compound & space group & case & method & remark & result \\
\hline
Zr$_{5}$GaSn$_{2}$ & C2/c & neutral Zr on the Sn site, supercell of 32 atoms & GGA-PBEsol & - & density of states within about 0.4 eV of the Fermi level 0.954 states/eV per atom \\
NiCu5Al4 & P3m1 & Sn substituting for Al (site 1 of 4), 8.33% Sn & r²SCAN & doubtful: the cells may be in different spin or electronic states, so their differences needn't come from the stated change & density of states within about 0.4 eV of the Fermi level 0.435 states/eV per atom \\
Cu$_{2}$BSe$_{3}$ & Cmc2$_{1}$ & - & r²SCAN & - & density of states within about 0.4 eV of the Fermi level 0.532 states/eV per atom \\
MgLaSn & P6$_{3}$/mmc & Al atom occupying a Sn lattice site, on 1 of 12 sublattice sites & SG4 & - & density of states within about 0.4 eV of the Fermi level 0.414 states/eV per atom \\
TaMoS$_{2}$Se$_{2}$ & Pmc2$_{1}$ & neutral Ta on the Mo site, supercell of 24 atoms & rVV10 & - & density of states within about 0.4 eV of the Fermi level 0.565 states/eV per atom \\
TiNb$_{3}$C$_{2}$P$_{2}$ & P3m1 & - & HSE & - & density of states within about 0.4 eV of the Fermi level 0.225 states/eV per atom \\
Sc$_{4}$Si$_{3}$ & I$\bar{4}$3d & As atom occupying a Si lattice site, on 1 of 12 sublattice sites & HSE & - & density of states within about 0.4 eV of the Fermi level 0.486 states/eV per atom \\
Sc$_{3}$Ti$_{5}$N$_{8}$ & R$\bar{3}$m & O atom occupying a N lattice site (next to 3 Sc and 3 Ti), doped with 12.5% oxygen & r2SCAN+rVV10 & - & density of states within about 0.4 eV of the Fermi level 0.373 states/eV per atom \\
9R-barium ruthenate & R$\bar{3}$m & - & MS-B86bl & - & density of states within about 0.4 eV of the Fermi level 0.588 states/eV per atom \\
LaYNi$_{4}$Ga$_{2}$ & P$\bar{6}$m2 & neutral La on the Ni site (next to 3 Ga, 1 La, 3 Ni and 3 Y), supercell of 32 atoms & HSEsol & - & density of states within about 0.4 eV of the Fermi level 0.512 states/eV per atom \\
Ag$_{2}$CuAl$_{2}$ & R3m & neutral Cu vacancy, supercell of 35 atoms & HLE17 & - & density of states within about 0.4 eV of the Fermi level 0.308 states/eV per atom \\
Ba$_{2}$VS$_{4}$ & P2$_{1}$/m & neutral Ba vacancy (11-fold site), supercell of 28 atoms & GGA-PBEsol & - & density of states within about 0.4 eV of the Fermi level 0.475 states/eV per atom; spin polarisation near the Fermi level 54.97 %; net spin moment of the cell 2 μB; largest spin moment on one atom 0.457 μB \\